* Ru2Co2PtAl5 (space group P4mm), neutral Al vacancy (site 2 of 5), 40-atom cell, from the pure elements: r2SCAN+rVV10 E_form 4.41 eV